Computed values

With r²SCAN, we obtain for AlBN2 in P-4m2, tetragonal (-3.6% biaxial strain in the (001) plane) a volume of 8 Å^3/atom.

With PBEsol, we obtain for CdGa2S4 in Fd-3m (+1.2% uniaxial strain along [001]) an E_strained − E_unstrained of 0.316 meV atom⁻¹ and an axial stress under uniaxial loading (tensile positive) of 0.432 GPa.